Computed values

formula	case	theory	remark	specific resistance added to the clean boundary's [fΩ m²]	specific resistance [fΩ m²]	mean electron reflection probability [%]	Landauer conductance per area [×10¹⁵ S/m²]
Cu at the Σ3 (110) twist grain boundary in bcc Mo	substituting for Mo, 1.19 solute atoms per nm²	r2SCAN + Landauer transport	this method missed its lab check on pure metals' clean boundaries; may not be converged	0.062	0.822	48.8	0.5930